ordered Si₀.₅Sn₀.₁₂₅Ge₀.₃₇₅ (Fmm2) / GGA-PBE / volume per atom 23.3 Å³ per atom
V₂CoNiSi₂ (P4̄m2), neutral vacancy on the Co sublattice (v(Co)), vs. pure elements, 24 atoms/cell / GGA-PBE / defect formation enthalpy ΔH_f 1.78 eV
H₂InCrO₄ (Pm), Sn incorporated on the In sublattice (Sn(In)), 1 in every 4 substituted / GGA-PBE / length of lattice vector a 4.531 Å / lattice constant b 3.173 Å / cell length c 5.175 Å / mean dopant-site bond length (CN = 6) 2.239 Å / volume change per atom 1.496 %
Ta₂NbC₃ (Immm), (010) surface plane, film thickness 9.0 Å / PET-MAD-S 1.6 (machine-learned potential) / surface energy per unit area 1.48 J m⁻²
CoPt₂Ni₃ (C2/m), (100) surface plane, film thickness 6.4 Å / GGA-PBE / electronic density of states near the Fermi level (within about 0.2 eV) 1.466 states/eV per atom / spin polarisation in the vicinity of the Fermi level -72.02 % / maximum local spin moment 2.004 Bohr magnetons
ScInAlAs₃ (P3m1), neutral Al-on-As antisite (Al(As)) (next to 3 In and 3 Sc), 24-atom host supercell / GGA-PBEsol / average outward displacement of the defect's nearest neighbors 0.090 Å / maximum host-atom displacement 0.099 Å
rutile iridium dioxide, neutral vacancy on the O sublattice (V(O)), in the oxygen-rich limit, using a cell of 24 atoms / MACE-MPA-0 (machine-learned potential) / defect formation enthalpy ΔH_f 3.86 eV
BPC₂ (P222₁), (110) surface plane, film thickness 14.3 Å / RPBE (remark: doubtful: it includes the strain energy of another functional's geometry) / surface energy per unit area 1.61 J m⁻²
ordered Mg₀.₅Zn₀.₅Se (P3m1), Cl incorporated on the Se sublattice (Cl(Se)) (next to 1 Mg and 3 Zn), 1 in every 18 substituted / PBE+D3(BJ) / theoretical width of the largest electronic gap close to E_F 1.535 eV / theoretical HOMO-LUMO energy gap ΔE_HL 0.000 eV
akimotoite (MgSiO3) (R-3), (11-20) surface, 7.1 Å film / r²SCAN / conduction band minimum below the vacuum level 2.69 eV
NaCl-type hafnium monocarbide / r2SCAN+SOC / electronic density of states near the Fermi level (within about 0.2 eV) 0.123 states/eV per atom
ordered In₀.₅Al₀.₅Sb (P3m1), neutral Al-on-Sb antisite (Al(Sb)) (next to 1 Al and 3 In), 36-atom host supercell / GGA-PBEsol (remark: doubtful) / cell spin magnetic moment 0.237 Bohr magnetons / maximum local spin moment 0.020 Bohr magnetons
SrCd, thin (110)-oriented layer, ~11 Å thick, outermost Sr replaced by La / r2SCAN+rVV10 / electronic density of states near the Fermi level (within about 0.2 eV) 0.749 states/eV per atom
GaAlSb2 (Cm) / PET-MAD-S 1.6 (machine-learned potential) (remark: doubtful: the cell is unstable against strain in DFT) / G_Hill 21.09 GPa / Young's modulus (Voigt–Reuss–Hill average) 51.72 GPa / ν (Hill average) 0.226 / speed of sound (longitudinal, polycrystalline) 3.189 km/s / transverse sound velocity v_t of the polycrystalline aggregate 1.897 km/s / elastic Debye temperature θ_D 216.5 K
ordered Ge₀.₃Si₀.₇ (Cm), Sn incorporated on the Ge sublattice (Sn(Ge)) (site 1 of 3), 1 in every 9 substituted / GGA-PBEsol / theoretical width of the largest electronic gap close to E_F 0.325 eV / theoretical HOMO-LUMO energy gap ΔE_HL 0.325 eV [experimental value: Ge0.3Si0.7 (alloy, amorphous): optical gap = 1.5 eV (film, hydrogenated (a-SiGe:H), Tauc plot)]
Os3RuP8 (C2/m) / PET-OMat-S (machine-learned potential) / volume per atom 14.9 Å³ per atom